We ran r²SCAN+SOC on a neutral magnesium antisite on the copper site (Mg_{Cu}) in CuIrMg4 (space group P4/mmm) (24-atom cell, from the pure elements) and found that its defect formation enthalpy ΔHf is 0.63 eV.
When a neutral germanium antisite on the vanadium site (Ge_{V}) (13-fold site) in Ge2PV6 (space group P31m) (27-atom cell, from the pure elements) is calculated with DFT-PBEsol, the defect formation enthalpy ΔHf is 1.86 eV.
We ran r²SCAN+rVV10 on a neutral sulfur vacancy defect (Vac_{S}) (site 2 of 4) in Hf3NbS8 (space group P-3m1) (36-atom cell, from the pure elements) (remark: doubtful: it includes the strain energy of another functional's geometry) and found that its defect formation enthalpy ΔHf is 2.05 eV.
When a neutral K vacancy (site 2 of 2) in K3ZrTa2O9 (space group P-3m1) (45-atom cell, from the pure elements) is calculated with MACE-MPA-0 (machine-learned potential), the defect formation enthalpy ΔHf is 4.67 eV.
When a neutral interstitial copper atom (Cu_{i}) in ordered Hg0.125Zn0.875S0.5Te0.5 (space group P3m1) (48-atom cell, from the pure elements) is calculated with DFT-PBEsol, the defect formation enthalpy ΔHf is 1.04 eV.
We ran DFT (LDA) on a neutral aluminum vacancy defect (Vac_{Al}) (site 2 of 3) in Al3In3N5P (space group Cm) (36-atom cell, from the pure elements) (remark: doubtful: it includes the strain energy of another functional's geometry) and found that its defect formation enthalpy ΔHf is 5.26 eV.
We ran SevenNet-l3i5 (machine-learned potential) on a neutral Te vacancy (site 2 of 2) in Y8As3Te4Se (space group R-3m) (32-atom cell, from the pure elements) and found that its defect formation enthalpy ΔHf is 3.50 eV.
We ran DFT-PBEsol on a neutral Sc-on-Al antisite in Sc3PtGa2Al3 (space group P-62m) (27-atom cell, from the pure elements) and found that its defect formation enthalpy ΔHf is 1.13 eV.
When a neutral copper vacancy defect (Vac_{Cu}) (site 2 of 2) in Ba2Cu3O5 (space group Cmmm) (50-atom cell, from the pure elements) is calculated with BLYP (remark: doubtful: it includes the strain energy of another functional's geometry), the defect formation enthalpy ΔHf is 1.12 eV.
When a neutral native silicon interstitial (Si_{i}) in ordered Sn0.25Si0.75 (space group P3m1) (48-atom cell, Si-rich) is calculated with DFT-HSE06 (remark: doubtful: it includes the strain energy of another functional's geometry), the defect formation enthalpy ΔHf is 2.71 eV.
We ran BEEF-vdW on a neutral rhodium vacancy defect (Vac_{Rh}) in RhTi2 (space group Cmcm) (36-atom cell, Ti-rich) (remark: doubtful: it includes the strain energy of another functional's geometry) and found that its defect formation enthalpy ΔHf is 0.98 eV.
We ran r²SCAN+SOC on a neutral cesium vacancy defect (Vac_{Cs}) in Cs2Li2Se4Zr (space group C222) (36-atom cell, from the pure elements) (remark: doubtful: it includes the strain energy of another functional's geometry) and found that its defect formation enthalpy ΔHf is 3.83 eV.